Computed values

Within GGA-PBEsol, palladium replacing copper (Pd_Cu) in intermetallic Ti₂CuSn (P4/mmm, no. 123) (sublattice concentration 1/8) is found to have an electronic density of states near the Fermi level (within about 0.4 eV) of 1.028 states/eV per atom.

KNi₂Sb₂P₂ (Immm, no. 71) was studied in DFT-LDA, where its electronic density of states near the Fermi level (within about 0.4 eV) equals 0.440 states/eV per atom.

Within SOGGA, intermetallic TaVPd₆ (P4/mmm, no. 123) is found to have an electronic density of states near the Fermi level (within about 0.4 eV) of 0.749 states/eV per atom and a max. atomic spin moment ms of 1.907 μ_B.

Within HSEsol, Au4AgCu2 (Pbam) is found to have an electronic density of states near the Fermi level (within about 0.4 eV) of 0.255 states/eV per atom.

ordered Sr₀.₅Ca₀.₅Pt₃Ga₂ (P6/mmm, no. 191) was studied in MS-PBEl (remark: doubtful), where its electronic density of states near the Fermi level (within about 0.4 eV) equals 0.239 states/eV per atom.

intermetallic Ba₂CaAu (P4/mmm, no. 123) was studied in r2SCAN+SOC, where its electronic density of states near the Fermi level (within about 0.4 eV) equals 0.976 states/eV per atom.

Within DFT-LDA, N substituting for O (next to 2 Ta) in Sr3Ta2TiO9 (P-3m1) (11.1% N) is found to have an electronic density of states near the Fermi level (within about 0.4 eV) of 0.167 states/eV per atom.

Within HSE, a neutral Al-on-Mn antisite in CaMn4Al8 (I4/mmm) (26-atom cell) (remark: not the ground state; doubtful) is found to have an electronic density of states near the Fermi level (within about 0.4 eV) of 0.331 states/eV per atom.

Within HSE, strontium replacing barium (Sr_Ba) in intermetallic Ba₂PdCuAl₆ (R-3m, no. 166) (sublattice concentration 1/8) is found to have an electronic density of states near the Fermi level (within about 0.4 eV) of 0.233 states/eV per atom.

SnPt₂STe₃Se₂ (Cm, no. 8) was studied in optB88-vdW, where its electronic density of states near the Fermi level (within about 0.4 eV) equals 0.245 states/eV per atom.

intermetallic Zr₂NbPd (P4/mmm, no. 123) was studied in SOGGA, where its electronic density of states near the Fermi level (within about 0.4 eV) equals 0.943 states/eV per atom.

Within r²SCAN, CaPtPb₂O₆ (calcium platinum lead oxide) (Cmmm, no. 65) is found to have an electronic density of states near the Fermi level (within about 0.4 eV) of 0.248 states/eV per atom.

Within DFT-LDA, a neutral Ir vacancy in CaFeIrP2 (I-4m2) (25-atom cell) is found to have an electronic density of states near the Fermi level (within about 0.4 eV) of 0.507 states/eV per atom.

Within HSE, a neutral Ti vacancy (site 1 of 3) in Ti5WRu4 (P4/mmm) (40-atom cell) is found to have an electronic density of states near the Fermi level (within about 0.4 eV) of 0.453 states/eV per atom.

Aluminum replacing silicon (Al_Si) in Co₃Si₂ (cobalt silicide) (P-3m1, no. 164) (sublattice concentration 1/12) was studied in optB86b-vdW, where its electronic density of states near the Fermi level (within about 0.4 eV) equals 0.580 states/eV per atom.

Within HISS, a neutral missing aluminum atom (v_Al) (next to 6 Al, 2 Cu, 3 Mo and 1 W) in ordered W₀.₅Mo₁.₅CuAl₅ (Cmmm, no. 65) (periodic cell with 32 atoms) is found to have an electronic density of states near the Fermi level (within about 0.4 eV) of 0.285 states/eV per atom.

A neutral Ga-on-Pt antisite in BaPtGa3 (I4mm) (25-atom cell) was studied in optB88-vdW, where its electronic density of states near the Fermi level (within about 0.4 eV) equals 0.474 states/eV per atom.

Silicon replacing arsenic (Si_As) in Ni₅GaAs (nickel gallium arsenide) (P4/mmm, no. 123) (sublattice concentration 1/4) was studied in GAM, where its electronic density of states near the Fermi level (within about 0.4 eV) equals 0.584 states/eV per atom.

In substituting for Sn in Ag6SnSb (P4/mmm) (1 in 4) was studied in GGA-PBEsol, where its electronic density of states near the Fermi level (within about 0.4 eV) equals 0.292 states/eV per atom.

Within AM05, neutral titanium on the tungsten site (Ti_W) in TiWP₂ (titanium tungsten phosphide) (P-3m1, no. 164) (periodic cell with 36 atoms) is found to have an electronic density of states near the Fermi level (within about 0.4 eV) of 0.498 states/eV per atom.

Within r2SCAN+D3(BJ), Sr2Ag4SnGe3 (P-4m2) is found to have an electronic density of states near the Fermi level (within about 0.4 eV) of 0.388 states/eV per atom.

Antimony replacing zirconium (Sb_Zr) (6-fold site) in Zr₃AlC₂ MAX phase (P6₃/mmc, no. 194) (sublattice concentration 1/18) was studied in r²SCAN, where its electronic density of states near the Fermi level (within about 0.4 eV) equals 0.327 states/eV per atom.

intermetallic Ag₅RhCo₆Al₄ (Fmm2, no. 42) was studied in HSE, where its electronic density of states near the Fermi level (within about 0.4 eV) equals 0.275 states/eV per atom, its spin polarization ratio near the Fermi energy equals -1.82 % and its max. atomic spin moment ms equals 2.120 μ_B.

Neutral palladium on the gold site (Pd_Au) in intermetallic Pd₇Au₂ (P-31m, no. 162) (periodic cell with 27 atoms) was studied in GGA-PBEsol, where its electronic density of states near the Fermi level (within about 0.4 eV) equals 1.504 states/eV per atom.

Within r2SCAN+SOC, tellurium replacing phosphorus (Te_P) in Ta₄CoP (tantalum cobalt phosphide) (I422, no. 97) (sublattice concentration 1/4) is found to have an electronic density of states near the Fermi level (within about 0.4 eV) of 0.570 states/eV per atom.

Within HSE, aluminum replacing gallium (Al_Ga) in Hf₅GaSb₃ (hafnium gallium antimonide) (P6₃/mcm, no. 193) (sublattice concentration 1/4) is found to have an electronic density of states near the Fermi level (within about 0.4 eV) of 0.330 states/eV per atom.

Within rMS-RPBEl, MgNiSi₃ (magnesium nickel silicide) (C2/m, no. 12) is found to have an electronic density of states near the Fermi level (within about 0.4 eV) of 0.242 states/eV per atom.

Within r2SCAN+D3(BJ)-ATM+SOC, cadmium replacing palladium (Cd_Pd) (site 4 of 4) in intermetallic Pt₂Pd₉Cu (P4/mmm, no. 123) (5.56% Cd-doped) is found to have an electronic density of states near the Fermi level (within about 0.4 eV) of 1.232 states/eV per atom.

Within GGA-PBEsol, Mg3CdTe4 (Pm-3m) is found to have an electronic density of states near the Fermi level (within about 0.4 eV) of 0.240 states/eV per atom, a G_VRH of 29.37 GPa, a VRH Young's modulus of 74.21 GPa, an ω_max(Γ) of the simulation cell of 170.4 cm⁻¹, a ΔH_mix relative to CdTe (Fm-3m) and MgTe (Fm-3m) of 7.751 meV/atom and a Poisson's ratio νH in the Hill approximation of 0.263.

SnNbVS₆ (tin niobium vanadium sulfide) (P3m1, no. 156) was studied in r2SCAN+D3(BJ), where its electronic density of states near the Fermi level (within about 0.4 eV) equals 0.416 states/eV per atom, its spin polarization ratio near the Fermi energy equals 51.53 % and its max. atomic spin moment ms equals 1.264 μ_B.

Bismuth replacing cobalt (Bi_Co) in delafossite PdCoO₂ (14.3% Bi-doped) was studied in BLYP, where its electronic density of states near the Fermi level (within about 0.4 eV) equals 0.517 states/eV per atom.

Within MS-B86bl, the neutral oxygen interstitial (Oᵢ) in intermetallic MgNiZn₁₁ (P-1, no. 2) (periodic cell with 26 atoms) is found to have an electronic density of states near the Fermi level (within about 0.4 eV) of 0.279 states/eV per atom.